First-principles data

We ran rev-vdW-DF2//r2SCAN+rVV10 on the reaction Mo(NtBu)2(NMe2)2 → Mo(NtBu)(NMe2)2* + NtBu* (Mo(NtBu)2(NMe2)2 = bis(tert-butylimido)bis(dimethylamido)molybdenum) at a full inhibitor layer of 3-hexyne (bound by hexyne → C6H9* + ½ H2; 3.4 per nm²) on W(110) (clean surface) (in-plane cell area 1.48 nm²) (remark: not checked against measurements; from a constrained structure, not a true saddle; its electronic state is in doubt) and found that its ΔE‡ relative to the separated reactants is 6.96 eV, its activation barrier from the adsorbed state is 7.68 eV and its ΔETS, inhibited minus uninhibited surface, each at its best site is 11.42 eV.
We ran r2SCAN+rVV10 on the reaction [C3H7O]* + MoO2Cl2 → Cl* + [C3H7O]MoO2Cl at a full inhibitor layer of isopropanol (bound by iPrOH + OH* → C3H7O* + H2O; 3.6 per nm²) on OH-terminated amorphous Al2O3 (7.2 OH nm⁻²) (in-plane cell area 1.11 nm²) (remark: not checked against measurements; from a constrained structure, not a true saddle; one patch of a glass that a learned potential made; the constraint may raise the top; the slab has a lower form; the true top may be higher) and found that its ΔE‡ relative to the separated reactants is -0.01 eV and its activation barrier from the adsorbed state is 0.56 eV.
When the reaction HfCl4 → HfCl3* + Cl* at a full inhibitor layer of butanethiol (bound by BuSH → C4H9S* + ½ H2; 5.7 per nm²), less one molecule per cell, on Ru(0001) (clean surface) (in-plane cell area 1.57 nm²) is calculated with rev-vdW-DF2//r2SCAN+rVV10 (remark: not checked against measurements; the top may be a constrained point on the way into the layer), the ΔE‡ relative to the separated reactants is 0.35 eV and the ΔETS, inhibited minus uninhibited surface, each at its best site is 2.68 eV.
We ran HSE06-D3(BJ)//r2SCAN+rVV10 on the reaction O-H* + HfCp2Me2 → O-Hf(C5H5)2Me* + CH4 (HfCp2Me2 = bis(cyclopentadienyl)dimethylhafnium) at a full inhibitor layer of butanethiol (bound by BuSH + OH* → C4H9S* + H2O; 3.3 per nm²) on OH-terminated amorphous HfO2 (6.7 OH nm⁻²) (in-plane cell area 1.19 nm²) (remark: not checked against measurements; a spectator ligand has slipped on or left its metal; a surface atom is drawn up, over an unknown barrier; an unconfirmed saddle; one patch of a glass that a learned potential made) and found that its ΔE‡ relative to the separated reactants is 1.65 eV, its activation barrier from the adsorbed state is 2.40 eV and its ΔETS, inhibited minus uninhibited surface, each at its best site is 2.13 eV.
When the reaction Hf(NMe2)4 → C8H23HfN4* + H* (by C-H scission; Hf(NMe2)4 = tetrakis(dimethylamido)hafnium) at a full inhibitor layer of ethanol (bound by EtOH → C2H5O* + ½ H2; 5.9 per nm²), less one molecule per cell, on bare Mo(110) (1.54 nm² cell) is calculated with r2SCAN+rVV10 (remark: not checked against measurements; the reference layer relaxed to a lower form), the ΔE‡ relative to the separated reactants is 0.46 eV, the activation barrier from the adsorbed state is 1.12 eV, the ΔETS, inhibited minus uninhibited surface, each at its best site is 3.70 eV and the reaction energy with the products still adsorbed, referenced to the separated reactants is -0.60 eV.
We ran r2SCAN+rVV10 on the reaction MoO2Cl2 → MoO2Cl* + Cl* at a full inhibitor layer of benzenethiol (bound by PhSH → C6H5S* + ½ H2; 2.8 per nm²) on bare TiN(100) surface (in-plane cell area 1.78 nm²) (remark: not checked against measurements; from a constrained structure, not a true saddle; the inhibitors move aside, over an unknown barrier) and found that its ΔE‡ relative to the separated reactants is -2.41 eV and its ΔETS, inhibited minus uninhibited surface, each at its best site is 1.54 eV.
When the reaction O-H* + MoO2Cl2 → O-MoO2Cl* + HCl at a full inhibitor layer of (dimethylamino)trimethylsilane (bound by SiMe3(NMe2) + H* → SiC3H9* + C2H7N; 2.8 per nm²), less one molecule per cell, on OH-terminated amorphous SiO2 (4.1 OH nm⁻²) (in-plane cell area 1.45 nm²) is calculated with HSE06-D3(BJ)//r2SCAN+rVV10 (remark: not checked against measurements; one patch of a glass that a learned potential made; the slab has a lower form), the ΔE‡ relative to the separated reactants is 0.24 eV, the activation barrier from the adsorbed state is 0.81 eV, the reaction energy with the products still adsorbed, referenced to the separated reactants is -0.25 eV and the reaction energy from the separated reactants to the separated products is 0.07 eV.
When the reaction MoCl5 → MoCl5* (between the inhibitors) at a full inhibitor layer of butanethiol (bound by BuSH → C4H9S* + ½ H2; 6.1 per nm²), less one molecule per cell, on Cu(111) (clean surface) (in-plane cell area 1.48 nm²) is calculated with r2SCAN+rVV10 (remark: not checked against measurements; the top may be a constrained point on the way into the layer), the ΔE‡ relative to the separated reactants is -1.52 eV.
When the reaction O-H* + Hf(NMe2)4 → O-Hf(NMe2)3* + HNMe2 (Hf(NMe2)4 = tetrakis(dimethylamido)hafnium) at a full inhibitor layer of bis(dimethylamino)dimethylsilane (bound by SiMe2(NMe2)2 + H* → SiC4H12N* + C2H7N; 2.0 per nm²) on OH/NH-covered β-Si3N4(0001), with 6.0 OH nm⁻² and 6.0 NH nm⁻² (in-plane cell area 1.50 nm²) is calculated with HSE06-D3(BJ)//r2SCAN+rVV10 (remark: not checked against measurements; a higher saddle may lie on the way; from a constrained structure, not a true saddle; the slab has a lower form), the ΔE‡ relative to the separated reactants is 1.78 eV, the activation barrier from the adsorbed state is 2.45 eV and the ΔETS, inhibited minus uninhibited surface, each at its best site is 2.78 eV.